Simulation summary

Formula & Symmetry & Case & Theory & Remark & Highest optical phonon frequency at Γ [cm^-1] \\
\hline
Cd4Pd2GaAl & P-6m2 & - & SevenNet-l3i5 (machine-learned potential) & without LO-TO splitting & 296 \\
SiAsS & P$\bar{1}$, no. 2 & uniaxially strained by -1.2% along [100] & rVV10 & without LO-TO splitting & 503 \\